{"compound": "Ca₂Au₁₇", "space_group": "R3̄m", "method": "DFT-r2SCAN", "atomic volume [Å3/atom]": 19.6}
{"compound": "P₂TeSe₂", "space_group": "C2/m", "method": "r2SCAN+rVV10", "atomic volume [Å3/atom]": 24.6}